First-principles data

Formula, Space group, System, Theory, Remark, Result, observed
KAuI4, P21/c, "(001) surface, 20.3 Å film", vdW-DF-cx, -, calculated lowest direct band-gap energy E_dir 0.442 eV, -
VB3, C2/m, -, PBEsol, -, DOS within ~0.4 eV of EF 0.185 states/eV per atom; arithmetic mean of the Voigt and Reuss shear moduli 249.2 GPa; isotropic Young's modulus in the Voigt–Reuss–Hill (VRH) scheme 576.2 GPa; νH 0.156; longitudinal sound velocity vl (polycrystalline) 11.59 km s⁻¹; polycrystalline transverse sound velocity 7.402 km s⁻¹, -
AlB2-type yttrium diboride, -, -, AM05, -, DOS within ~0.4 eV of EF 0.357 states/eV per atom, -
WB2, R-3m, -, r²SCAN, -, lattice parameter along the a axis 3.008 angstrom; cell length c 20.96 angstrom; ρ 12.46 g/cm³; average distance from each atom to its closest neighbor 1.934 angstrom; minimum distance between any two atoms 1.738 angstrom, WB2 (hexagonal): density = 12.75 g/cm³
orthorhombic SnGePt2O8, "Immm, No. 71", -, HSE06, -, enthalpy of formation -1.06 eV atom⁻¹, -
tetragonal ScTi2Ru3, "P4/mmm, No. 123", "(110) slab, 8.7 Å film", HISS, doubtful: it includes the strain energy of another functional's geometry, specific surface energy 2.89 J m⁻², -
monoclinic Mo3VS6Se2, "Cm, No. 8", -, r²SCAN+rVV10, -, DOS within ~0.4 eV of EF 0.315 states/eV per atom, -
Au7Zn, Fm-3m, "Li substituting for Zn, 1 in 4", PET-MAD-S 1.6 (machine-learned potential), -, substitutional energy -1.06 eV, -
triclinic Hf2S2SeTe, "P1, No. 1", "neutral Li interstitial, 24-atom cell", optB88-vdW, -, DOS within ~0.4 eV of EF 0.274 states/eV per atom, -
NbMo2Se4Te2, -, "Mo-site Bi (next to 6 Se) in a sheet, 1 in 6", r²SCAN, -, DOS within ~0.4 eV of EF 0.480 states/eV per atom, -
cubic Fr2WBr6, "Fm-3m, No. 225", "(111) slab, 12.3 Å film", r²SCAN+rVV10, -, specific surface energy 0.18 J m⁻², -
tetragonal Na3CrO4, "I-42m, No. 121", "(100) slab, 7.5 Å film", r²SCAN, -, CBM depth below vacuum 3.50 eV, -
MgAuAg3, Cmcm, "(001) surface, 8.1 Å film", r²SCAN, -, specific surface energy 1.07 J m⁻², -
tetragonal Ga8Sn, "I4/mmm, No. 139", "(110) slab, 6.1 Å film", SevenNet-0 (machine-learned potential), -, specific surface energy 0.37 J m⁻², -
Sc2GaAlN4, P2/m, "Sn substituting for Al, 1 in 4", PBEsol, -, substitutional energy 3.96 eV, -
orthorhombic AgCuAl2Se4, "Amm2, No. 38", -, r²SCAN, -, direction-averaged hole mass mh (harmonic mean) 0.502 m_e; arithmetic mean of the Voigt and Reuss shear moduli 21.74 GPa; isotropic Young's modulus in the Voigt–Reuss–Hill (VRH) scheme 58.72 GPa; νH 0.350; longitudinal sound velocity vl (polycrystalline) 4.403 km s⁻¹; polycrystalline transverse sound velocity 2.113 km s⁻¹, -